DFT results

DFT (LDA) gives yttrium niobium oxide (YNbO4) [C2/m] (remark: doubtful) a hole conductivity effective mass (directional harmonic mean) of 8.176 m₀.
DFT (r2SCAN) predicts that CdPb3SSeTe2 [Cm] has an atomic volume of 31.8 Å3/atom.
PBEsol+D3(BJ) gives Na3H2F [P-3m1] a conduction-band effective mass of 0.51 m₀.
hybrid DFT (HSE06) gives cobalt zinc gallium silicide (Co6ZnGaSi4) [P6/mmm] a computed VBM–CBM gap of 0.00 eV.
DFT-PBEsol predicts that K2Na2TiTe4 [C222] (+2% biaxial strain in the (100) plane, other dimensions held) (remark: without LO-TO splitting) has a highest Γ-point phonon frequency of 285 1/cm.
DFT-PBEsol predicts that PdIn2 [Fm-3m] has a B0 of 92 GPa.
SevenNet-0 (machine-learned potential) predicts that ordered InP0.5As0.5 [P3m1] (+2.4% equibiaxial strain in (0001)) has a lowest ω_opt(Γ) (< 0 if imaginary) of 38.42 1/cm.
B1WC predicts that cesium zinc indium bromide (CsZnInBr6) [P312] has a computed VBM–CBM gap of 3.93 eV.
DFT (r2SCAN) predicts that LaAg2GeSi [I4mm] (-1.2% equibiaxial strain in (001)) has a D(E) averaged from about 0.2 eV below to about 0.2 eV above EF of 0.230 states/eV per atom, an energy relative to the unstrained structure of 2.817 meV/atom and an average in-plane stress (σxx + σyy)/2 (tensile > 0) of -1.992 GPa.
PET-OMat-S (machine-learned potential) gives rubidium rhodium telluride (RbRhTe2) [R-3m] a formation energy from the elements of -0.60 eV/atom.
DFT-PBEsol gives vanadium silicide (VSi) [Pnma] a D(E) averaged from about 0.2 eV below to about 0.2 eV above EF of 0.885 states/eV per atom.
MACE-MPA-0 (machine-learned potential) gives YPd6Ga intermetallic [P4/mmm] an atomic volume of 16.6 Å3/atom.
DFT-PBEsol gives Mg4SSe2Te [R3m] a B0 of 46 GPa.
DFT-PBEsol gives Li4IClBr2 [I-4] (remark: doubtful) a hole conductivity effective mass (directional harmonic mean) of 1.805 m₀.
DFT (r2SCAN) predicts that calcium bismuth antimonide (Ca2BiSb2) [Immm] has a lowest ω_opt(Γ) (< 0 if imaginary) of 55.80 1/cm.
HISS gives LaPd4Zn intermetallic [Cmmm] (-4.5% equibiaxial strain in (100)) a D(E) averaged from about 0.2 eV below to about 0.2 eV above EF of 0.232 states/eV per atom, an energy relative to the unstrained structure of 50.09 meV/atom and an average in-plane stress (σxx + σyy)/2 (tensile > 0) of -9.981 GPa.
DFT (r2SCAN) gives MnCo4Ga3 intermetallic [R-3m] (-3.6% equibiaxial strain in (0001)) an atomic volume of 11.1 Å3/atom.
B1WC gives ZrSn2S4Se2 [P3m1] (under 2 GPa pressure) a computed VBM–CBM gap of 1.30 eV.
r²SCAN+D4 gives beta-InSe (under uniaxial strain of -1% in the [11-20] direction) an energy relative to the unstrained structure of 0.578 meV/atom and an applied uniaxial stress (σ > 0 for tension) of -0.623 GPa.
AM05 predicts that Sr4MgAg [P4/mmm] has a D(E) averaged from about 0.2 eV below to about 0.2 eV above EF of 1.027 states/eV per atom.
DFT (r2SCAN) predicts that HgMg3S2Te2 [R3m] (remark: without LO-TO splitting) has a highest Γ-point phonon frequency of 366 1/cm.
DFT (LDA) predicts that Hf4Al3 intermetallic [P6/mmm] has a D(E) averaged from about 0.2 eV below to about 0.2 eV above EF of 0.447 states/eV per atom.
hybrid DFT (HSE06) predicts that zinc manganese tin oxide (ZnMn2SnO6) [R3] has an atomic volume of 10.9 Å3/atom.
r²SCAN+D3(BJ)-ATM gives NbPO5 [P4/nmm] (+0.8% equibiaxial strain in (100)) a computed VBM–CBM gap of 3.73 eV.